When Sr3In2(SeO3)6 (R-3c) is calculated with r2SCAN, the electrons per atom (filled shells, In 5s) is 0.5, the band centre from the valence band top (filled shells, In 5s) is -5.60 eV, the electrons per atom (filled shells, In 5p) is 0.8, the band centre from the valence band top (filled shells, In 5p) is -4.06 eV, the electrons per atom (filled shells, Se 4p) is 2.1 and the band centre from the valence band top (filled shells, Se 4p) is -4.61 eV.

We ran r2SCAN on tetragonal Rh$_{6}$NiFe (P4/mmm, no. 123) and found that its electrons per atom (filled shells, Fe 3d) is 6.4, its band centre from the Fermi level (filled shells, Fe 3d) is -3.49 eV, its electrons per atom (filled shells, Ni 3d) is 8.7, its band centre from the Fermi level (filled shells, Ni 3d) is -2.22 eV, its electrons per atom (filled shells, Rh 4d) is 8.2 and its band centre from the Fermi level (filled shells, Rh 4d) is -2.91 eV.